DFT results

## SrMgPd2Hg (space group F222)
r2SCAN results
unit cell dimension a: 6.030 Å
unit cell dimension b: 6.035 Å
lattice constant c: 12.25 Å
crystal density: 7.827 g/cm3
mean NN distance: 2.819 Å
average distance from Sr to its 8 nearest neighbors: 3.295 Å

## ordered HfSe1.5Te0.5 (space group #156), Sb replacing Te (site 1 of 2), 1 of 8 replaced
r2SCAN+D3(BJ) results
unit cell dimension a: 3.790 Å
lattice constant c: 25.52 Å
⟨d_NN⟩ (dopant site, 3-fold coordination): 2.920 Å
relative change in mean atomic volume: -0.415 %

## Ba2ScTaO6 (space group P4/mmm)
r2SCAN results
unit cell dimension a: 4.108 Å
lattice constant c: 8.335 Å

## rock salt InN, As replacing In, 1 of 16 replaced
r2SCAN results
unit cell dimension a: 4.670 Å
⟨d_NN⟩ (dopant site, 6-fold coordination): 2.361 Å
relative change in mean atomic volume: 0.931 %

## ordered Sn0.375Si0.125Ge0.5 (space group #8)
r2SCAN results
unit cell dimension a: 7.327 Å
unit cell dimension b: 4.231 Å
lattice constant c: 27.90 Å

## ordered Rb0.5K0.5PbI3 (space group #146)
r2SCAN results
unit cell dimension a: 8.690 Å
lattice constant c: 21.95 Å

## ordered TiMo4Ge1.5Si1.5 (space group #1)
r2SCAN results
unit cell dimension a: 4.917 Å
unit cell dimension b: 7.324 Å
lattice constant c: 7.340 Å

## Rb2SiS3 (space group C2/m), Sr substituting for Rb (5-fold site), 1 in 12
r2SCAN results
unit cell dimension a: 13.12 Å
unit cell dimension b: 6.825 Å
lattice constant c: 9.475 Å
⟨d_NN⟩ (dopant site, 5-fold coordination): 3.168 Å
relative change in mean atomic volume: -2.486 %

## ZrRuRhGa (space group #216)
r2SCAN results
unit cell dimension a: 6.264 Å
crystal density: 9.860 g/cm3
mean NN distance: 2.713 Å
smallest interatomic separation: 2.713 Å

## MnCo2Ge (space group #225), Zn replacing Mn, 1 of 8 replaced
r2SCAN results
unit cell dimension a: 5.686 Å
⟨d_NN⟩ (dopant site, 8-fold coordination): 2.474 Å
relative change in mean atomic volume: 0.030 %

## Mg2ScSbO6 (space group #146)
r2SCAN results
unit cell dimension a: 5.204 Å
lattice constant c: 14.04 Å

## BaLa2Te4 (space group #63)
HSE06 results
unit cell dimension a: 4.649 Å
unit cell dimension b: 15.21 Å
lattice constant c: 15.74 Å

## Rb2PtTe2 (space group #12), Fe replacing Pt, 1 of 7 replaced
r2SCAN results
unit cell dimension a: 9.123 Å
unit cell dimension b: 10.76 Å
lattice constant c: 4.015 Å

## ZrIrNiAl (space group #216), Cd replacing Al, 1 of 8 replaced
r2SCAN results
unit cell dimension a: 6.250 Å
⟨d_NN⟩ (dopant site, 8-fold coordination): 2.809 Å
relative change in mean atomic volume: 0.956 %

## ordered Sc2CuGa0.5Al0.5 (space group #166)
r2SCAN results
unit cell dimension a: 4.675 Å
lattice constant c: 23.06 Å

## SnSi4CGe4 (space group #119), B replacing C, 1 of 5 replaced
r2SCAN results
unit cell dimension a: 3.813 Å
lattice constant c: 27.65 Å
⟨d_NN⟩ (dopant site, 4-fold coordination): 2.222 Å
relative change in mean atomic volume: 0.626 %

## ordered Hf0.25Zr0.75S1.5Se0.5 (space group #8)
r2SCAN+D3(BJ) results
unit cell dimension a: 24.67 Å
unit cell dimension b: 3.689 Å
lattice constant c: 6.384 Å
angle between the a and c axes of the conventional cell: 104.9 °

## RhCo5Ni4 (space group #1)
r2SCAN results
unit cell dimension a: 4.315 Å
unit cell dimension b: 4.998 Å
lattice constant c: 5.608 Å

## Mo3B2 (space group #127)
r2SCAN results
unit cell dimension a: 6.020 Å
lattice constant c: 3.147 Å
experiment: a = 6.002, c = 3.146 Å (D5a, tetragonal)

## Hf2Nb2CN3 (space group #123), Ti replacing Hf (next to 6 N), 1 of 8 replaced
r2SCAN results
unit cell dimension a: 4.463 Å
lattice constant c: 4.500 Å
⟨d_NN⟩ (dopant site, 6-fold coordination): 2.213 Å
relative change in mean atomic volume: -1.006 %

## Sc2IrNi3 (space group #166), La replacing Sc, 1 of 8 replaced
PBEsol results
unit cell dimension a: 4.863 Å
lattice constant c: 12.55 Å
⟨d_NN⟩ (dopant site, 16-fold coordination): 3.002 Å
relative change in mean atomic volume: 2.405 %

## Co10NiCu (space group #156), Ru replacing Co (site 2 of 10), 3.33% Ru doping
PBEsol results
unit cell dimension a: 2.465 Å
lattice constant c: 24.04 Å
⟨d_NN⟩ (dopant site, 12-fold coordination): 2.476 Å
relative change in mean atomic volume: 0.897 %

## SmBi2O4Cl (space group #123), Si replacing Bi, 1 of 8 replaced
PBEsol results
unit cell dimension a: 3.850 Å
lattice constant c: 8.884 Å
⟨d_NN⟩ (dopant site, 4-fold coordination): 1.712 Å
relative change in mean atomic volume: -1.406 %

## FePtPdNi5 (space group #123), Co replacing Ni (next to 4 Fe and 8 Ni), 1 of 20 replaced
PBEsol results
unit cell dimension a: 3.666 Å
lattice constant c: 6.978 Å
⟨d_NN⟩ (dopant site, 12-fold coordination): 2.490 Å
relative change in mean atomic volume: 0.022 %

## Na2PSe3 (space group Cmce), Si substituting for P, 1 in 4
PBEsol results
unit cell dimension a: 11.68 Å
unit cell dimension b: 13.25 Å
lattice constant c: 7.906 Å
⟨d_NN⟩ (dopant site, 4-fold coordination): 2.262 Å
relative change in mean atomic volume: 0.243 %

## AgAlSe2 (space group #115)
HSE06 results
unit cell dimension a: 3.941 Å
lattice constant c: 6.359 Å
crystal density: 4.923 g/cm3
mean NN distance: 2.474 Å
average distance from Se to its 4 nearest neighbors: 2.536 Å
experiment: AgAlSe2 (chalcopyrite, I-42d): density = 5.07 g/cm³ (X-ray)

## Mn2CoAl (space group #216)
r2SCAN results
remark: doubtful: the run may have ended in a false, metastable or unconverged electronic or spin state
unit cell dimension a: 5.908 Å
experiment: a = 5.839 Å (inverse Heusler, arc-melted)

## V2Au3 (space group #129), Pd replacing Au (site 2 of 3), 1 of 24 replaced
PBEsol results
remark: not the ground state
unit cell dimension a: 3.284 Å
lattice constant c: 14.35 Å
⟨d_NN⟩ (dopant site, 14-fold coordination): 2.897 Å
relative change in mean atomic volume: -0.536 %

## AuAl (space group #193)
r2SCAN results
unit cell dimension a: 7.379 Å
lattice constant c: 4.777 Å
crystal density: 9.904 g/cm3
mean NN distance: 2.556 Å
smallest interatomic separation: 2.556 Å
experiment: AuAl (monoclinic B31, P21/m): density = 10.7 g/cm³

## ZnO2 (space group Pa-3), Mg substituting for Zn, 12.5% Mg
HSE06 results
unit cell dimension a: 4.879 Å
⟨d_NN⟩ (dopant site, 6-fold coordination): 2.088 Å
relative change in mean atomic volume: -0.370 %

## Hf2CoCu3Al2 (space group #156), Ni replacing Cu (next to 3 Al, 3 Co, 1 Cu and 4 Hf), 1 of 12 replaced
r2SCAN results
unit cell dimension a: 4.126 Å
lattice constant c: 7.977 Å
⟨d_NN⟩ (dopant site, 11-fold coordination): 2.621 Å
relative change in mean atomic volume: -0.272 %

## Ga8N5P3 (space group #156), C replacing N (site 1 of 5), 1 of 15 replaced
r2SCAN results
unit cell dimension a: 3.413 Å
lattice constant c: 22.84 Å
⟨d_NN⟩ (dopant site, 4-fold coordination): 2.003 Å
relative change in mean atomic volume: 0.191 %